DFT results

harmonic transition-state theory on optB88-vdW//rev-vdW-DF2 predicts that the reaction Mo(C6H6)2* → Mo(cyclo[CCHCHCHCHCH])(C6H6)* + H* on Mo(110) precovered with 4.6 H per nm² (A = 1.75 nm²) (remark: the same calculation in rev-vdW-DF2 missed its lab check on clean surfaces' barriers; any barrier to entering the layer is left out; may be too fast, as any rise to the separated fragments isn't counted) has a log10 of the reaction probability per collision from the gas (300 °C, if the layer doesn't block it) of 0.0.

harmonic transition-state theory on rev-vdW-DF2 gives the reaction Ru(tmm)(CO)3* → Ru(CH2C(CH)CH2)(CO)3* + H* on Ru(0001) precovered with 3.8 NH per nm² (1.59 nm² cell, tmm: trimethylenemethane) (remark: this method missed its lab check on clean surfaces' barriers; may be too fast, as any rise to the separated fragments isn't counted) a log10 of the reaction probability per collision from the gas (300 °C, if the layer doesn't block it) of 0.0.